DFT results

According to DFT-r2SCAN, TiCrC2 (P21/m) has a ΔH_f of -0.42 eV/atom. According to r²SCAN+rVV10, BCl12LiZr6 (R-3) has a ΔH_f of -1.99 eV/atom. According to r²SCANh, Al2BaC2 (P-3m1) has a ΔH_f of -0.09 eV/atom. According to r²SCAN+rVV10, As2CsNi2 (I4/mmm) has a ΔH_f of -0.46 eV/atom. At the DFT-r2SCAN level, Ag12O16P3Ru (F222) shows a ΔH_f of -1.00 eV/atom. At the HSEsol level, Au5IIn6Se12 (Fmm2) shows a ΔH_f of -0.40 eV/atom. At the DFT-r2SCAN level, HfNi6Si4 (P-6m2) shows a ΔH_f of -0.64 eV/atom. According to DFT-r2SCAN, Hf5N9Rb2Ta (Cm) has a ΔH_f of -1.57 eV/atom. According to DFT-r2SCAN, HfRuSb (F-43m) has a ΔH_f of -0.60 eV/atom. According to DFT-r2SCAN, IrMgTaZn (F-43m) has a ΔH_f of -0.38 eV/atom. According to DFT-r2SCAN, Rb3PbLa4Ta5O21 (P21/m) has a ΔH_f of -3.09 eV/atom. At the r²SCAN+rVV10 level, ordered SnTe0.25S0.75 (R3) shows a ΔH_f of -0.39 eV/atom. According to DFT-r2SCAN, ZrFeSi (Pnma) has a ΔH_f of -0.70 eV/atom. At the DFT-r2SCAN level, KPt6Y2 (P-3m1) shows a ΔH_f of -0.92 eV/atom. According to DFT-r2SCAN, BaSrLa2Mg2As2O12 (P42/nnm) has a ΔH_f of -2.80 eV/atom. At the DFT-r2SCAN level, Lu2CdS4 (Fd-3m) shows a ΔH_f of -1.92 eV/atom. According to DFT-r2SCAN, AcRhSi3 (C2/m) has a ΔH_f of -0.75 eV/atom. According to DFT-PBEsol, Ce3O (P4/nmm) has a ΔH_f of -1.39 eV/atom. At the DFT-r2SCAN level, Ru7Nb3O20 (Cmm2) shows a ΔH_f of -1.72 eV/atom. At the DFT-r2SCAN level, Ca6Cu22Li (Fm-3m) shows a ΔH_f of -0.07 eV/atom. At the DFT-r2SCAN level, Ta7MoN8 (P-62m) shows a ΔH_f of -1.25 eV/atom. According to r²SCAN+rVV10, La3Al2Se7 (P3) has a ΔH_f of -1.82 eV/atom. According to HSEsol, Cd7Mg16S16Se8Sn (Pm) has a ΔH_f of -1.24 eV/atom. At the r²SCANh level, Sr5Bi2Te2 (R3) shows a ΔH_f of -1.54 eV/atom.